Computed values

Within DFT-PBEsol, Co1 Fe14 Ni1 (space group I4/mmm) is found to have an energy of mixing from Fe7Co and Fe7Ni in the P4/mmm structure of -0.069 meV/atom.